According to PET-OMat-S (machine-learned potential), cristobalite-type BPO4 (No. 82) (-3% biaxial strain in (001), no Poisson relaxation) has an elastic strain energy of 7.352 meV/atom and an average in-plane stress (σxx + σyy)/2 (tensile > 0) of -3.711 GPa.
At the GW (G₀W₀@LDA) level, rock-salt LiCl (Fm-3m) (+2% biaxial strain in the (111) plane) shows a calculated minimum direct band gap of 8.922 eV. Experiment gives unstrained LiCl (NaCl structure, Fm-3m) a band gap of 9.4 eV.
At the PBEsol level, ZrTi3Si4 (P21/m) (+2.25% uniaxial strain along [010]) shows a cell volume per atom of 15 Å^3/atom.
At the PBEsol level, CaTi2Pb2 (P4/nmm) shows an a of 4.438 Å, a lattice constant c of 12.78 Å, a ρ of 7.261 g/cc and an average nearest-neighbor distance ⟨dNN⟩ of 2.910 Å.
According to PBE0@PBE, tetragonal GeSi5N8 (No. 82) (12 GPa) has a calculated bandgap of 6.1 eV.
At the PBEsol level, a free-standing 2D crystal of NiBrI shows a lowest q = 0 optical phonon frequency ν_opt (minus sign if imaginary) of 89.10 cm⁻¹.
According to SevenNet-0 (machine-learned potential), orthorhombic W2MoN3 (No. 44) (biaxially strained by +2.4% in the (001) plane) has a cell volume per atom of 11 Å^3/atom.
According to PBE, tetragonal MgV4Ru (No. 140) has a magnetic moment per atom of 0.0 μB/atom.
At the r2SCAN level, Ge (remark: doubtful: it includes the strain energy of another functional's geometry) shows an energy with respect to the hexagonal diamond structure of -17.34 meV/atom.
At the HSE06@PBE level, rhombohedral MgPbSSe (No. 160) (biaxially strained by -1.6% in the (11-20) plane) shows a calculated minimum direct band gap of 1.583 eV.
According to GFN1-xTB (tight binding), Ga2PAs (P3m1) has a G_Hill of 33.72 GPa, an aggregate Young's modulus Y (VRH) of 85.82 GPa, a second-order elastic constant C11 of 113.6 GPa, a second-order elastic constant C12 of 41.38 GPa, a second-order elastic constant C13 of 33.53 GPa and a second-order elastic constant C33 of 121.5 GPa.
At the PET-OMat-S (machine-learned potential) level, trigonal InGaPSb (No. 156) (biaxially strained by -2.4% in the (0001) plane) (remark: without LO-TO splitting) shows a highest Γ-point phonon frequency of 319 cm⁻¹.
At the PBEsol level, monoclinic Ti4Si3Ge (No. 10) shows an electronic density of states near the Fermi level (within about 0.2 eV) of 0.535 states/eV per atom.
According to PBE, AuAgSc2 (Fm-3m) has a second-order elastic constant C44 of 46.12 GPa, a ν (Hill average) of 0.341, a speed of sound (longitudinal, polycrystalline) of 4.093 km/s, a vt (polycrystal) of 2.008 km/s and a Debye characteristic temperature from elastic data of 247.6 K.
According to PBEsol, trigonal InB2AlN4 (No. 156) has a calculated minimum direct band gap of 0.641 eV.
At the PBE level, orthorhombic KBiZr2O6 (No. 25) (uniaxially strained by +1.2% along [010]) shows a cell volume per atom of 15 Å^3/atom.